Simulation summary

DD-PBE0 on HSE06 geometries run on wurtzite AlN (space group P63mc), Mg on Al's site next to Sc on Al's site, charge 0, spin 1/2, about Cs symmetry, nucleus: Mg with 4 N at 1.99 to 2.21 Å, part of the defect, 2.21 Å from the atom with the most spin finished: ²⁵Mg nuclear quadrupole coupling constant = 21.0 MHz, Voronoi spin population of the atom = 0.021 electrons
PBEsol on HSE06 geometries run on 4H-SiC (space group P63mc), Al on Si's site next to Mg on Si's site, 4H polytype, charge 0, spin 3/2, on the hexagonal site of Si and the quasi-cubic site of Si, about Cs symmetry, nucleus: Mg with 4 C at 2.10 to 2.13 Å, part of the defect, 2.1 Å from the atom with the most spin finished: ²⁵Mg nuclear quadrupole coupling constant = 1.25 MHz, Voronoi spin population of the atom = 0.131 electrons
HSE06 run on cubic MgO (space group Fm3̄m), B-Ti pair (B_Mg–Ti_Mg), charge +2, spin 1/2, about C1 symmetry, nucleus: Mg with 6 O at 2.07 to 2.24 Å, 2.94 Å from the atom with the most spin finished: ²⁵Mg nuclear quadrupole coupling constant = 5.73 MHz, η = 0.08, Voronoi spin population of the atom = 0.002 electrons